Computed values

formula; symmetry; system; functional; remark; E_surf [J/m²]
ScAlN2; P3m1; (11-20) surface, 8.4 Å film; DFT (PBE); -; 1.4
ε-TaN; No. 189; (10-10) slab, thickness t = 10.6 Å; DFT (PBE); -; 3.3
monoclinic MgZnO2; No. 12; (100) slab, thickness t = 6.4 Å; MACE-MPA-0 (machine-learned potential); -; 0.8
rhombohedral Mo2N; No. 166; (11-20) slab, thickness t = 7.2 Å; PET-MAD-S 1.6 (machine-learned potential); -; 3.2
tetragonal Zr2Ir; No. 140; (101) slab, thickness t = 8.5 Å; PET-MAD-S 1.6 (machine-learned potential); -; 1.9
hexagonal ScBC; No. 194; (11-20) slab, thickness t = 4.4 Å; DFT (PBEsol); -; 2.5
Ti2CN; R-3m; (10-10) surface, 4.3 Å film; rev-vdW-DF2; doubtful: it includes the strain energy of another functional's geometry; 4.2
trigonal ZrAlN2; No. 164; (10-10) slab, thickness t = 10.4 Å; BLYP; doubtful: it includes the strain energy of another functional's geometry; 1.2
TaWMo2; Cmm2; (010) surface, 6.8 Å film; r2SCAN meta-GGA; -; 3.1
tetragonal GeTiO4; No. 113; (100) slab, thickness t = 9.1 Å; r2SCAN meta-GGA; -; 1.0
tetragonal Ba2Te3; No. 109; (110) slab, thickness t = 7.0 Å; WC; doubtful; 0.5
rock-salt TiN; -; (110) slab, thickness t = 6.0 Å; DFT (PBEsol); doubtful: it includes the strain energy of another functional's geometry; 3.0
orthorhombic AgCuS; No. 63; (010) slab, thickness t = 13.4 Å; PET-MAD-S 1.6 (machine-learned potential); -; 0.5
rhombohedral MgScAlO4; No. 160; (11-20) slab, thickness t = 8.1 Å; DFT (PBEsol); -; 1.3
HfZrO4; P21/m; (001) surface, 14.3 Å film; revPBE; doubtful: it includes the strain energy of another functional's geometry; 1.2
LiC; Immm; (010) surface, 21.7 Å film; DFT (PBEsol); -; 0.9
orthorhombic VTaSe4; No. 65; (100) slab, thickness t = 8.7 Å; PET-OMat-S (machine-learned potential); -; 0.2
CdI2-type NiTe2; -; (10-10) slab, thickness t = 16.6 Å; DFT (PBE); -; 0.5
CsCl-type TiFe; -; (110) slab, thickness t = 12.4 Å; r2SCAN meta-GGA; doubtful; 3.0
tetragonal WGe2; No. 139; (001) slab, thickness t = 4.1 Å; rVV10; doubtful: it includes the strain energy of another functional's geometry; 1.4
YO; Fm-3m; (001) surface, 14.5 Å film; DFT (PBE); -; 0.7
rhombohedral ZrHfC2; No. 166; (10-10) slab, thickness t = 4.7 Å; DFT-LDA; doubtful: it includes the strain energy of another functional's geometry; 4.3
monoclinic MgZn4O5; No. 12; (100) slab, thickness t = 13.0 Å; rigid-ion Morse (force field); -; 2.7
Zr2Ni2In; P4/mbm; (100) surface, 7.2 Å film; SevenNet-l3i5 (machine-learned potential); -; 1.4